Calculated properties

## Bi5Ca2Sr5 (space group #12)
r2SCAN+rVV10 results
zz component of the Ca electric-field-gradient tensor in its principal axis system: 1.43 ×10²¹ V/m²
EFG asymmetry (Ca): 0.86
magnitude of the Ca quadrupole coupling constant: 1.41 MHz
highest zero-field quadrupole resonance frequency of the Ca nuclei: 0.278 MHz

## KNa3Tl2I6 (space group C2/m)
r2SCAN+rVV10 results
zz component of the K electric-field-gradient tensor in its principal axis system: -0.54 ×10²¹ V/m²
EFG asymmetry (K): 0.04
magnitude of the K quadrupole coupling constant: 0.790 MHz
highest zero-field quadrupole resonance frequency of the K nuclei: 0.395 MHz
zz component of the Tl electric-field-gradient tensor in its principal axis system: -2.87 ×10²¹ V/m²
EFG asymmetry (Tl): 0.07